{"formula": "clean W(110) surface", "case": "surface W atom (bonded to 10 W, and to N of the adsorbate; 0.1 Å above the adsorbate-free surface's top heavy atom) beside intact adsorbed NH3, coverage = 0.88/nm2", "xc": "RPBE ΔSCF on r²SCAN+rVV10 geometries", "remark": "its lab check passed, but had no case like this", "W 4f7/2 core-level binding energy (CLBE, Fermi-level reference, aligned to one measured peak) [eV]": 31.33, "EB(W 4f7/2) − EB(substrate W 4f7/2) [eV]": -0.06}